Within DFT (r2SCAN), the S interstitial (Sᵢ) in Mo₃Zn₂N (P4₁32) is found to have a change in total magnetic moment of the cell on adding one S atom of 0.00 μ_B. Within DFT (r2SCAN), Sr2TcO4 (I4/mmm) is found to have a net magnetic moment μ of 0.00 μB per atom. Zr₃CuO (Cmcm) was studied in r2SCAN+rVV10, where its bulk elastic modulus equals 154 GPa. CoZr6Cl15 (Im-3m) was studied in r2SCAN+rVV10, where its bulk elastic modulus equals 38 GPa. NbFe₃Ni₁₂ (P4/mmm) was studied in DFT (r2SCAN), where its bulk elastic modulus equals 217 GPa. The (10-10) facet of K₂PtC₂ (P-3m1) was studied in r2SCAN+rVV10, where its ionization potential equals 1.99 eV. Within DD-RSH-CAM with spin-orbit coupling, AgZnGaTe₃ (C222₁) is found to have a calculated difference between the lowest direct and fundamental band gaps (E_dir − Eg) in DD-RSH-CAM of 0.00 eV. Within r2SCAN0, Hf₇OsO₁₆ (Fm-3m) is found to have a formation energy per atom of -3.42 eV/atom. The (0001) facet of rosiaite-type MnSb₂O₆ was studied in r2SCAN+U, where its H adsorption energy at an anion site equals 0.58 eV. Bi₁₀Se₃ (R-3m) was studied in r2SCAN+rVV10, where its net magnetic moment μ equals 0.00 μB per atom. When Ti (P63/mmc) is measured, the work function is 4.33 eV (approximate). The (11-22) facet of α-Ti (P6₃/mmc) was studied in r2SCAN+rVV10, where its WF equals 3.76 eV. InAl₂As₃ (Cc) was studied in hybrid DFT (HSE06), where its calculated bandgap energy equals 2.04 eV. Within r2SCANh, Ga24SnSi7C8N24 (Cm) is found to have a net magnetic moment μ of 0.00 μB per atom. Within DFT (r2SCAN), AuBi₂ (Pa-3) is found to have a bulk elastic modulus of 70 GPa. Pt₄Si (Cmmm) was studied in DFT (r2SCAN), where its density equals 17.38 g/cm³, its decomposition energy (negative if stable) equals 13 meV per atom, its cohesive energy Ec equals 5.95 eV/atom and its density of states at the Fermi level equals 0.45 per eV per atom. The (11-22) facet of Zr₅RuSb₃ (P6₃/mcm) was studied in DFT-PBEsol, where its E_surf equals 1.35 J/m2. spinel MnCr₂O₄ was studied in r2SCAN+rVV10, where its modulus of elasticity in shear equals 64 GPa and its Young's modulus of elasticity equals 172 GPa. Sr₃Ga₂O₆ (P2₁) was studied in DFT (r2SCAN), where its atomic volume equals 16.1 A^3/atom. Within r2SCANh, MgGeAs₂ (I-42d) is found to have a net magnetic moment μ of 0.00 μB per atom. Sr₃Al₂O₆ (I4/mmm) was studied in a calculation of effective masses (r2SCAN on HSE06's structure, without spin-orbit coupling), where its energy of the lowest opposite-spin conduction state above the conduction band minimum equals 0.00 eV, its vertical energy gap from the conduction band edge to the next band up equals 1.74 eV, its minimum VB1–VB2 splitting over states near the VBM equals 0.07 eV, its smallest principal effective mass of holes equals 0.76 m_e, its magnitude of the exchange splitting of the valence band edge equals 0.00 eV and its splitting between the top two valence bands at the VBM equals 0.11 eV. Within HSE06+TS (on r2SCAN+U+rVV10's structures), NiS₂O₆F₂ (P-3) (scheme: MBD-FI, parts: layers) is found to have an E_exf (HSE06+TS) of 10.02 meV/Å². Within DFT (r2SCAN), Cu₄ZnGe₂S₇ (Cc) is found to have a net magnetic moment μ of 0.00 μB per atom. Within r2SCAN+rVV10, B6As (R-3m) is found to have a dimensionless Fröhlich parameter α (electrons) of 0.060, a large-polaron binding energy Ep (electrons) of 3.0 meV, an effective mass of the large electron polaron of 0.337 m_e, a Fröhlich hole–LO-phonon coupling constant α of 0.080, a Fröhlich polaron binding energy for holes of 3.8 meV and a Fröhlich polaron mass for holes of 0.603 m_e. The (13-1) facet of Cu₂GeSe₃ (Cc) was studied in DFT (r2SCAN), where its E_surf equals 0.39 J/m2.